Computed values

Be_i in amorphous Ta4N5, relaxed from the largest voids, mean over sites by PBEsol on r²SCAN geometries (remark: not checked against measurements; a learned potential made the glass; an estimate, as the glass settled further at some sites) → solution energy (against bulk Be) -0.60 eV
NbSi2 (P6222), interstitial C, most stable site, C next to 4 Si, C taken from diamond by r2SCAN (remark: not checked against measurements) → solution energy (without zero-point energy) 2.78 eV
Sb_i in amorphous Ta2N, relaxed from the largest voids, mean over sites by PBEsol on r²SCAN geometries (remark: not checked against measurements; a learned potential made the glass; an estimate, as the glass settled further at some sites) → solution energy (against bulk Sb) 0.44 eV
Mg_i in amorphous W2N, relaxed from the largest voids, mean over sites by PBEsol on r²SCAN geometries (remark: not checked against measurements; a learned potential made the glass; the glass settled further at some sites; an estimate, as the glass settled further at some sites) → solution energy (against bulk Mg) -0.26 eV